First-principles data

A substitutional P impurity at the S site (4-fold site) in Sc3S4 (Cmmm) (with 25% phosphorus) was studied in BEEF-vdW, where its density of states within about 0.4 eV of the Fermi level equals 0.228 states/eV per atom.
Ta4NbMo (P4/mmm) was studied in DFT-PBEsol, where its volume equals 17.2 Å³ per atom.
MgHfN2 (R-3m) was studied in DFT-PBEsol, where its bulk modulus equals 197 GPa.
A substitutional Sn impurity at the Si site (site 2 of 2) in MgBeSi2As4 (I-4) (1/16 substitution) was studied in r²SCAN+SOC (remark: doubtful: it includes the strain energy of another functional's geometry), where its substitution energy equals 0.02 eV.
Within PBEsol+D3, rubidium tin trichloride (P21/m) (remark: doubtful) is found to have a hole mass (harmonic mean over directions) of 0.974 m_e.
Within DFT-PBEsol, a neutral O-site vacancy (site 4 of 4) in VHf2NbO8 (Cmm2) (24 atoms/cell) is found to have a mean outward shift of the defect site's first shell of neighbours of 0.123 Å and a largest shift of a host atom of 0.220 Å.
Cu2CoBr4 (I-42m) was studied in hybrid DFT (HSE06), where its largest spin moment on one atom equals 2.651 μB.
A neutral Sb-site vacancy (next to 4 Ga) in Ga5Al2As5Sb2 (Cm) (42 atoms/cell) was studied in DFT-PBEsol (remark: doubtful), where its net spin moment of the cell equals 0.499 μB and its largest spin moment on one atom equals 0.047 μB.
Within PET-OMAD-S (machine-learned potential), an Y2Pt6Si(0001) slab (R-3m) (film 5.8 angstroms in thickness) is found to have a surface energy of 0.99 J/m².
MgBeZn2Te4 (P3m1) was studied in DFT-PBEsol, where its elastic constant C13 equals 27.09 GPa, its elastic constant C33 equals 99.77 GPa, its elastic constant C44 equals 15.58 GPa, its Poisson's ratio (Hill average) equals 0.310, its longitudinal speed of sound in a polycrystal equals 3.848 km/s and its transverse speed of sound in a polycrystal equals 2.020 km/s.
Within MACE-MPA-0 (machine-learned potential), Li12Ta3BiO16 (R3m) is found to have a bulk modulus of 95 GPa.
A substitutional Cu impurity at the Ni site (9-fold site) in Hf2TiPt2Ni2As4 (Pm) (1/6 substitution) was studied in r²SCAN+rVV10, where its density of states within about 0.4 eV of the Fermi level equals 0.338 states/eV per atom.
Within DFT (LDA), the (010) surface of Sr4Cu2Al3 (C2/m) (8.0 Å film) is found to have a calculated band gap of 0.00 eV.
Within DFT-PBEsol, a (10-10) film of MgIn2As2 (about 10 Å thick (on the ordered crystal's own axes), with Ga for the outermost In) (remark: doubtful) is found to have a density of states within about 0.2 eV of the Fermi level of 0.589 states/eV per atom.
Within SevenNet-l3i5 (machine-learned potential), MgAg2SiSe4 (I-42m) is found to have a bulk modulus of 49 GPa.
A neutral Au-on-Hf antisite defect in Hf3AuN (Pm-3m) (40-site supercell, all Δμ = 0 relative to the elemental phases) was studied in MACE-MPA-0 (machine-learned potential), where its formation energy equals 1.62 eV.